DFT results

Task: estimate the r2SCAN ΔSCF on r2SCAN+rVV10 geometries result for a Ta atom (in Cl4Ta; bonded to 4 Cl, and to 2 O of the surface) of reacted TaCl5 (split into Cl4Ta (on O and Zn) and Cl (on Zn)) on hydroxylated wz-ZnO(0001) (5.6 μ-OH nm⁻²) (adsorbed at a surface density of 0.92 × 10¹⁴ per cm²) (remark: not checked against measurements; the slab has an unscreened polarization field; other products may be lower; less sure, as electrons probably drifted into a level that the hole pulls down; less sure for a transition metal in a compound).
Answer: core-level Ta 4f7/2 binding-energy shift (relative to Ta bonded to 5 Cl in gaseous TaCl5) -4.27 eV and final-state (screening) part of the Ta 4f7/2 shift (relative to Ta bonded to 5 Cl in gaseous TaCl5) -1.06 eV

Q: What does RPBE ΔSCF on r2SCAN+rVV10 geometries give for a surface Ta atom (bonded to 5 N, and to Br of the adsorbate; 0.5 Å below the adsorbate-free surface's top heavy atom; one of 2 alike) beside reacted Br2 (split into 2 × Br (on Ta)) on distorted cubic TaN(100) without adsorbates (adsorbed at a surface density of 0.65 × 10¹⁴ per cm²) (remark: its lab check passed, but had no case like this; the thin slab distorts; the surface is metastable, as it has a lower form; the slab is probably too thin, so it may be 0.4 eV off; other products may be lower)?
A: The core-level Ta 4f7/2 binding-energy shift (relative to the substrate's own line) is -0.08 eV.